{"compound": "(101̄0)-plane 180° domain wall of wz-Al₀.₉₅₄La₀.₀₄₆N", "system": "zigzag IDB* wall, 1 random configuration, cell size 216 sites", "method": "HSE06 on r2SCAN+rVV10 geometries", "remark": "not checked against measurements", "domain-wall energy [mJ/m²]": 212, "mean barrier for sideways motion of the flat domain wall by one step [mJ/m²]": 518}
{"compound": "gaseous SbEtCl2", "system": "name: dichloro(ethyl)antimony", "method": "ωB97M-V without VV10//ωB97X-D3(BJ)", "remark": "not checked against measurements", "mean electronic polarisability at zero frequency [Å³]": 14.1}
{"compound": "the aqueous cleavage of the Ga-N bond of [Ga(OH)3-NH2]⁻ (a cluster model of GaN in an alkali) by HCl", "system": "3 further explicit waters, etchant at 1 mol/L, its parts already together, a path on which the metal first binds the new group", "method": "ωB97M-V/SMD//B3LYP-D4", "remark": "this method missed its lab check; the change with temperature is unreliable; the metal has fewer neighbors than in many solids, so may react far more easily than its film; the metal may hold too few waters; ωB97M-V's barriers on metals are below measured ones", "Gibbs energy of activation at 80 °C taken as the largest increase from the reactants or any preceding minimum [kJ/mol]": 31.4, "lg(k/s⁻¹) per bond from Eyring theory at 80 °C and c(preassociated etchant) = 1 mol/L": 8.2}
{"compound": "hexagonal GaN", "system": "manganese incorporated on the gallium sublattice (Mn_Ga), charge 0, spin 2, about C3v symmetry, nucleus: N with 4 Ga at 1.94 to 1.95 Å, 4.92 Å from the atom with the most spin, mean of 6 alike", "method": "r2SCAN on HSE06 geometries", "remark": "in a test radical the isotropic part was over 25% off the all-electron value", "¹⁴N isotropic hyperfine coupling constant [MHz]": 0.78, "¹⁴N anisotropic hyperfine constant b (A∥ = a + 2b) [MHz]": 0.12}
{"compound": "amorphous indium gallium zinc oxide with an atomic ratio of In:Ga:Zn = 1:3:6", "system": "O atom (neighbours Ga at 1.88 Å (which has 3 O), Zn at 2.00 Å (4 O), Zn at 2.07 Å (5 O), Zn at 2.16 Å (4 O); 3.02 Å from the defect) at an O vacancy (charge +1; the missing O was bonded to 2 Ga and 1 Zn; nearest metals Ga at 1.7 Å, Ga at 1.8 Å, Zn at 2.6 Å, Zn at 3.2 Å and Ga at 3.3 Å)", "method": "LAK on r2SCAN geometries", "remark": "not checked against measurements; a learned potential made the glass; this form is never the stable one in HSE06", "¹⁷O isotropic hyperfine coupling constant [MHz]": -25.6, "¹⁷O hyperfine tensor eigenvalue closest to zero [MHz]": -13.9, "principal ¹⁷O hyperfine coupling constant of intermediate magnitude [MHz]": -14.4, "principal value of A(¹⁷O) with the largest magnitude [MHz]": -48.5}
{"compound": "monoclinic InGaZnO₄", "space_group": "P2/m", "system": "tungsten-lithium pair (W_In–Li_Zn), ordered cations, ground-state configuration in each charge state", "method": "HSE06", "remark": "the supercell may bias an open shell's anisotropy; not checked against measurements", "biaxial strain coefficient of the formation energy ((001) plane, tensile strain positive) in charge state +1, Fermi energy at the valence-band maximum [meV/%]": 132, "strain derivative of the defect formation energy under uniaxial tension along [100], charge state +1, Fermi level at the VBM [meV/%]": 26}
{"compound": "amorphous TiO₂ with 4.1×10¹⁴ OH/cm²", "system": "reaction Ru(tmm)(CO)3 → Ru(tmm)(CO)2* + CO (Ru(tmm)(CO)3 = tricarbonyl(trimethylenemethane)ruthenium) at a full inhibitor layer of pyridine (bound by pyridine + H* → C5H6N*; 1.4 per nm²), less one molecule per cell,, 1.46 nm² periodic slab model", "method": "rev-vdW-DF2//r2SCAN+rVV10", "remark": "not checked against measurements; an unconfirmed saddle; one patch of a glass that a learned potential made", "energy of the transition state with respect to the separated reactants [eV]": 1.19, "barrier height measured from the adsorbed state [eV]": 1.75, "inhibitor-induced shift in transition-state energy (inhibited minus uninhibited surface, each at its best site) [eV]": 0.13}
{"compound": "wurtzite AlN", "system": "aluminum-on-nitrogen antisite (Al_N), defect charge +1, electron spin 3/2, point symmetry close to C_3v", "method": "DD-PBE0 on HSE06 geometries", "remark": "such values missed their lab check; not corrected for spin contamination; values under 150 MHz may be the supercell's", "spin-spin contribution to the zero-field splitting D [MHz]": -124, "spin-spin ZFS parameter abs(ESS) [MHz]": 0.00}
{"compound": "gas-phase electron-impact dissociative ionization Sr(O₂CH) + e⁻ → O₂CH⁺ (rearranged) + Sr + 2e⁻", "method": "CCSD(T)//ωB97X-D3(BJ)", "remark": "not checked against measurements", "thermochemical reaction threshold ΔE(0 K) [eV]": 12.21}
{"compound": "amorphous In-Zn-O with In:Zn = 1:5", "system": "O atom (bonded to 4 Zn; to 5 Zn without the defect; 2.62 Å from the defect) at an O vacancy holding one H (charge +1; as H on metal; the missing O was bonded to 4 Zn; nearest metals Zn at 2.0 Å, Zn at 2.1 Å, Zn at 2.2 Å, Zn at 2.6 Å and Zn at 3.6 Å)", "method": "r2SCAN", "remark": "such values missed their lab check; a learned potential made the glass; includes a lasting rearrangement of the glass", "¹⁷O quadrupolar coupling constant C_Q [MHz]": 3.20, "asymmetry ηQ of the quadrupole coupling tensor": 0.55}
{"compound": "amorphous In-Zn-O with In:Zn = 1:3", "system": "Zn atom (bonded to 4 O; 3.98 Å from the defect) at interstitial H (charge -1; as H on metal; nearest metals Zn at 1.7 Å, Zn at 1.8 Å, Zn at 2.5 Å, Zn at 2.6 Å and Zn at 3.0 Å)", "method": "HSE06 on r2SCAN geometries", "remark": "such values missed their lab check; a learned potential made the glass; usually not the lowest form at this charge; includes a lasting rearrangement of the glass", "C_Q(⁶⁷Zn) [MHz]": -27.4}
{"compound": "gas-phase dissociation PtMe⁻ → Pt + CH3⁻", "method": "ωB97M-V//ωB97X-D3(BJ)", "remark": "not checked against measurements; unsure, as CCSD(T) disagrees; includes a large, rough spin-orbit shift; a ground state's spin is unsure", "reaction energy for dissociation at 0 K [eV]": 4.10}
{"compound": "amorphous HfO2 with 6.7 OH per nm²", "system": "C atom (bonded to 2 H, N and C; one of 2 alike) of intact adsorbed trimethyl(pyrrolidino)silane, coverage 0.84 per nm²", "method": "PBEsol ΔSCF on r2SCAN+rVV10 geometries", "remark": "its lab check passed, but had no case like this; one small patch, and a learned potential made the glass", "C 1s XPS binding energy referred to the vacuum level of the surface before adsorption and calibrated to a single measured peak [eV]": 289.86}
{"compound": "gas-phase conversion of MoBr₄ to MoBr₃I via protonolysis by HI with release of HBr", "method": "CCSD(T)//ωB97X-D3(BJ)", "remark": "the same calculation in ωB97M-V missed its lab check on transition metals' reaction enthalpies", "ΔrH(298 K) [kJ/mol]": -5.4}
{"compound": "tetragonal (P42/nmc) ZrO₂ co-doped with 3.12 at.% Ba and 6.25 at.% Nb (cation basis)", "system": "zero pressure, one Zr₂₉Nb₂BaO₆₄ SQS", "method": "r2SCAN+rVV10", "remark": "not checked against measurements; the tetragonal cell is distorted, and is tetragonal only on average", "shortest pseudocubic lattice parameter [Å]": 5.101, "intermediate pseudocubic lattice parameter [Å]": 5.116, "longest cell edge in the pseudocubic setting [Å]": 5.234}
{"compound": "the gas-phase dissociation Hf(CH2SiMe3)Cl3 → HfCl3 + CH2SiMe3", "method": "B2GP-PLYP-D3(BJ)//ωB97X-D3(BJ)", "remark": "not checked against measurements", "bond dissociation energy (BDE) at 0 K [eV]": 3.62}